Task: estimate the HSE06 result for the V_Zn defect in ZnGaInO₄ [P2/m] (Ga and Zn ordered in rows, charge +1, spin 1/2, about C1 symmetry, nucleus: In with 6 O at 2.09 to 2.37 Å, 2.37 Å from the atom with the most spin) (remark: the state is in doubt; the isotropic part lacks core polarization).
Answer: ¹¹⁵In HFC tensor principal value closest to zero -41.1 MHz, intermediate-magnitude principal value of the ¹¹⁵In hyperfine tensor -61.5 MHz and ¹¹⁵In hyperfine A-tensor eigenvalue with the largest absolute value -62.8 MHz